First-principles data

When Cd2ZnLi3Rb3S6 (F222, #22) is calculated with DFT-HSE06, the energy of mixing from RbLiCdS2 and RbLiZnS2 in the I-4m2 structure is -1.945 meV/atom.